chalcopyrite copper aluminum disulfide
functional: TASK
calculated E_g,dir^TASK − E_g,fund^TASK: 0.00 eV

LuHgIn (space group P-62m), (10-11) surface
functional: DFT (r2SCAN)
surface energy γ: 1.01 J m-2

Na5GdMo4O16 (space group I41/a)
functional: r2SCAN+U with independent particles and r2SCAN+U's gap, where absorption reaches 1 per μm
photon energy at which the absorption coefficient reaches 1 μm⁻¹: 4.46 eV

Hf3Cu4Ga4 (space group Immm), (001) surface
functional: DFT (r2SCAN)
surface energy γ: 2.02 J m-2

DyAsTe (space group Pnma, No. 62), (112) facet
functional: r2SCAN+rVV10
surface energy γ: 0.97 J m-2

chalcostibite copper antimony disulfide
functional: HSE06 with spin-orbit coupling
difference between the direct and fundamental band gaps (HSE06+SOC): 0.04 eV
HSE06 band gap reduction due to spin-orbit coupling: 0.01 eV

D03 Fe₃Ga, (110) facet
functional: DFT (r2SCAN)
electron work function: 4.73 eV

ZnSc₂O₄ spinel
functional: phonons at Γ and the response to a field (r2SCAN+rVV10)
static dielectric constant used in AMSET: 15.1
ħω_po: 78 meV

chalcopyrite TlCuS₂
functional: DFT (r2SCAN)
shear elastic modulus: 23 GPa
Young's modulus of elasticity: 62 GPa

TbB₂C₂ (space group P4/mbm, No. 127), (112) facet
functional: DFT (r2SCAN)
surface energy γ: 1.92 J m-2

Y₆NiSi₂S₁₄ (space group P3, No. 143)
functional: DFT (r2SCAN)
thermal-conductivity-weighted median phonon mean free path at 300 K from r2SCAN BTE calculations: 41.0 nm
four-phonon scattering rate of heat-carrying phonons normalized to their total rate at 300 K (Boltzmann equation, r2SCAN functional): 5.4 %

DyRu₂B (space group Pnma, No. 62), temperature: 600
functional: Boltzmann equation in r2SCAN
r2SCAN BTE mode-averaged phonon linewidth normalized by frequency at 600 K: 1.43 %
wave-like tunneling fraction of the lattice thermal conductivity at 600 K from the Boltzmann transport equation with r2SCAN: 4.45 %

Ba₂La₂O₅ (space group P2₁/c, No. 14)
functional: hybrid DFT (HSE06)
net magnetic moment μ: 0.00 μB per atom

Ba4SnSb (space group I41/amd)
functional: r2SCAN, for the best-conducting or the mean polarisation
interband onset energy (interband ε₂ = 1, best-conducting or average polarisation): 0.94 eV
lowest plasmon resonance energy (max-conductivity or avg. polarization): 0.59 eV

Sr₆CdHf(BO₃)₆ (space group R-3, No. 148)
functional: hybrid DFT (HSE06)
formation enthalpy: -2.86 eV atom⁻¹

MgSn2O5 (space group Cmcm)
functional: HSE06+D3
net magnetic moment μ: 0.00 μB per atom

Sr₂MnSbO₆ (space group I4/m, No. 87), temperature: 300
functional: hybrid DFT (HSE06)
remark: without scattering by spins
BTE-calculated κ_latt in the direction of easiest heat flow at 300 K (DFT-HSE06): 3.97 W/m-K
average isotopically pure lattice thermal conductivity at 300 K (BTE, HSE06): 3.73 W/m-K
lattice thermal conductivity along the a axis at 300 K from the Boltzmann transport equation with HSE06: 3.97 W/m-K
lattice thermal conductivity κ_b at 300 K from HSE06 BTE calculations: 3.97 W/m-K
κ_L,c (300 K, BTE, HSE06): 3.23 W/m-K

lithium antimonate (space group Pnna, No. 52)
functional: hybrid DFT (HSE06)
calculated lowest direct bandgap: 4.38 eV
calculated band-gap energy (incl. SOC): 4.39 eV
density: 5.43 g cm⁻³
energy above the convex hull of competing phases: -56 meV/atom

VFeCo₄Ga₂ (space group P4/mmm, No. 123)
functional: DFT (r2SCAN)
net magnetic moment μ: 0.00 μB per atom

pyrochlore lanthanum hafnate (space group Fd-3m, No. 227)
functional: DFT-PBEsol
mean atomic volume: 14.0 Å^3/atom

MgZnTeSe (space group R3m, No. 160)
functional: strained cells' levels (r2SCAN, without spin-orbit coupling)
DP constant for holes: 2.9 eV

ZrTa₂N (space group I4/mmm, No. 139)
functional: DFT (r2SCAN)
density: 12.37 g cm⁻³
energy above the convex hull of competing phases: 22 meV/atom
atomization energy per atom: 7.52 eV atom⁻¹
D(E_F): 0.40 per eV per atom

Sr₃Ag₄Ga₄ (space group Immm, No. 71), (107) facet
functional: DFT (r2SCAN)
surface energy γ: 0.73 J m-2

TiGe₂O₆ (space group P4₂/mnm, No. 136)
functional: TASK
calculated E_g,dir^TASK − E_g,fund^TASK: 0.00 eV

Na2BaSiS4 (space group I-42m)
functional: DFT (r2SCAN)
mean atomic volume: 24.6 Å^3/atom

La2ReO5 (space group I4/m)
functional: DFT (r2SCAN)
formation enthalpy: -3.07 eV atom⁻¹

HfZrO (space group Pmn2₁, No. 31)
functional: DFT (r2SCAN)
r2SCAN logarithmically averaged phonon energy ħω_log: 21.6 meV
electron–phonon coupling constant times mean square phonon energy in r2SCAN: 197 meV²
clean-limit depairing current density: 0.00 MA/cm²

V4O7F5 (space group P1), gap: G0W0, wavelength: 365, period: 100, width: 30, height: 150
functional: r2SCAN+U with the gap of VASP's G₀W₀@r2SCAN, with independent particles
365 nm refractive index (RI) of the film: 2.43
imaginary refractive index k of the film at 365 nm: 0.18

Pd8CuGe2 (space group Immm)
functional: DFT (r2SCAN)
shear elastic modulus: 46 GPa
Young's modulus of elasticity: 127 GPa

Rb₂GeP₂ (space group Ibam, No. 72)
functional: G0W0 with the Bethe-Salpeter equation (from r2SCAN)
remark: estimated for the indirect exciton, with the direct one at 2.09 eV
calculated optical bandgap at the G0W0/BSE level: 1.77 eV

ZnSiP2 (space group P-4m2), (112) surface
functional: DFT (r2SCAN)
surface energy γ: 0.90 J m-2

double perovskite LiLa₂MoO₆
functional: r2SCAN+U with the gap of HSE06, with independent particles
imaginary refractive index k of the film at 193 nm: 0.88
193 nm refractive index (RI) of the film: 2.39